Computed values

formula	space group	system	functional	remark	result
CuAu-I ordered InGaAs2	-	diffusion of the Se_{As}-V_{As} complex, an ordered alloy, path: the lowest for long-range travel within one plane, charge +2	hybrid DFT (HSE06)	the pair may not be bound; a rival form or path lies close; not checked against measurements	volume of migration, defined as +∂Em/∂p 11.5 Å³; dE_m/dε for in-plane biaxial strain, (001) plane (ε > 0 in tension) -150 meV/%; smallest (signed) strain coefficient of the migration barrier over all orientations, uniaxial tension along tetragonal [100] -99 meV/%; highest slope of migration energy versus tensile strain among orientations, uniaxial stress along [100] (tetragonal axes) -48 meV/%
cubic Y2O3	Ia-3	Ag migration by the interstitial mechanism, path: the lowest for long-range travel, charge +1	DFT (r2SCAN)	a rival form or path lies close; not checked against measurements	volume of migration, defined as +∂Em/∂p 1.6 Å³; minimum ∂Em/∂ε_biax over orientations, (001) plane, tensile strain positive -54 meV/%; highest slope of migration energy vs. tensile biaxial strain in the (001) plane among hop orientations 22 meV/%; min. dE_m/dε over orientations (uniaxial stress ∥ [110], tensile ε > 0) -73 meV/%; maximum strain derivative of the migration barrier over orientations, uniaxial stress along [110] (tensile strain positive) 53 meV/%
monoclinic ZrO2	-	Mn_{i} diffusion, path: the lowest for long-range travel along one line, charge +2	DFT (r2SCAN)	a change of spin could lower the barrier; a rival form or path lies close; not checked against measurements	volume of migration, defined as +∂Em/∂p 5.0 Å³
bixbyite Sc2O3	-	Sn_{i} diffusion, path: the lowest for long-range travel, charge +4	DFT (r2SCAN)	a rival form or path lies close; not checked against measurements	volume of migration, defined as +∂Em/∂p 9.7 Å³; minimum ∂Em/∂ε_biax over orientations, (001) plane, tensile strain positive -205 meV/%; highest slope of migration energy vs. tensile biaxial strain in the (001) plane among hop orientations -65 meV/%; min. dE_m/dε over orientations (uniaxial stress ∥ [110], tensile ε > 0) -112 meV/%; maximum strain derivative of the migration barrier over orientations, uniaxial stress along [110] (tensile strain positive) 14 meV/%
zircon-type HfSiO4	-	In_{i} diffusion, path: the lowest for long-range travel along one line, charge +1	hybrid DFT (HSE06)	a rival form or path lies close; not checked against measurements	volume of migration, defined as +∂Em/∂p 0.1 Å³; dE_m/dε for in-plane biaxial strain, (001) plane (ε > 0 in tension) 1 meV/%; strain sensitivity of the diffusion (migration) barrier, ∂Em/∂ε, uniaxial stress along [100], tension positive 0 meV/%
wurtzite ZnO	-	Au_{i} diffusion, path: the lowest for long-range travel, charge +1	DFT-PBEsol	a rival form or path lies close; not checked against measurements	volume of migration, defined as +∂Em/∂p -0.1 Å³; dE_m/dε for in-plane biaxial strain, (001) plane (ε > 0 in tension) -37 meV/%; min. dE_m/dε over orientations (uniaxial stress ∥ [100], tensile ε > 0) -23 meV/%; maximum strain derivative of the migration barrier over orientations, uniaxial stress along [100] (tensile strain positive) 2 meV/%
bromellite (BeO)	-	Hf_{i} diffusion, path: the lowest for long-range travel within one plane, charge +2	DFT (r2SCAN)	a rival form or path lies close; not checked against measurements	volume of migration, defined as +∂Em/∂p 4.3 Å³; dE_m/dε for in-plane biaxial strain, (001) plane (ε > 0 in tension) -203 meV/%; min. dE_m/dε over orientations (uniaxial stress ∥ [100], tensile ε > 0) -182 meV/%; maximum strain derivative of the migration barrier over orientations, uniaxial stress along [100] (tensile strain positive) 61 meV/%